Calculated properties

hybrid DFT (HSE06) run on interstitial H near the interface of SiO2 on Si0.5Ge0.5(001) strained to Si, 0.9 Å into the amorphous SiO2 from interface 2, bonded to 1 O at charge +1, bonded to 1 Si at charge -1 (remark: one site in one model; its rebonding leaves an atom further out short of a bond; this method missed its lab check; includes rebonding) finished: Franck–Condon (vertical) charge transition level, 0 → +1, above the Si₀.₅Ge₀.₅ valence band edge = -0.14 eV, energy gained by relaxing the defect in charge state +1 from the geometry of charge state 0 = 0.44 eV, mass-weighted atomic displacement on charge capture or emission, ΔQ (+1/0) = 7.7 amu^½ Å